Crystal, Symmetry, System, Functional, Remark, Result
ScTeCl, -, freestanding sheet, HSE06, -, calculated VBM–CBM gap 1.91 eV
NaLuTe2, P6_3/mmc, -, BEEF-vdW, -, hole effective mass (harmonic mean over directions) 0.344 m_e
Cr3AgSe8, C2/m, spins alternating (010) planes, PBEsol, -, magnetic moment 0.00 μB per atom
In2AlAs2Sb, P-3m1, (0001) plane strained biaxially by -0.5%, LDA, -, mean density of states in a window of roughly ±0.2 eV centred on EF 0.468 states/eV per atom
K2PdZn2Cl8, C2/m, -, r2SCAN, doubtful: it relaxed to a cell whose proportions differ from the given one's by over 8%, heat of formation -1.46 eV/atom
Sr2Au10AlGa, P-4m2, -, r2SCAN, -, mean density of states in a window of roughly ±0.4 eV centred on EF 0.314 states/eV per atom
Fe2CoNi3, P2/m, -, optPBE-vdW, -, mean density of states in a window of roughly ±0.2 eV centred on EF 0.788 states/eV per atom; spin polarisation in the vicinity of the Fermi level -59.90 %; largest local magnetic moment (spin contribution) 2.650 Bohr magnetons
C2H12N12O4, C2/c, at 1 GPa, HSE06+D3, -, calculated Eg^dir 3.402 eV
SrGe2Te3, P-3m1, -, rVV10+SOC, -, elastic stiffness c13 30.41 GPa; elastic stiffness c33 70.01 GPa; elastic stiffness c44 40.30 GPa; Poisson's ratio (Voigt–Reuss–Hill average) 0.228; polycrystalline longitudinal elastic wave velocity vl 3.809 km s⁻¹; vt (polycrystal) 2.261 km s⁻¹
Hf2InP, P6_3/mmc, -, r2SCAN, -, density 10.19 g cm⁻³; average nearest-neighbor distance ⟨dNN⟩ 2.655 Å; unit cell dimension a 3.547 Å; c-axis length 15.04 Å; avg. NN distance at the P site (6 neighbors) 2.512 Å
RhNi2Cu2Al5, P4mm, (001) plane strained biaxially by +1%, r2SCAN, -, unit cell dimension a 2.970 Å; c-axis length 14.29 Å; density 6.356 g cm⁻³; average nearest-neighbor distance ⟨dNN⟩ 2.522 Å; minimum first-shell distance around Ni 2.478 Å; distance from nickel to the furthest atom in its first coordination sphere 2.970 Å
NbZrW2C4, Imma, Imma order with 62% unlike pairs, r2SCAN, -, volume 11.1 Å³ per atom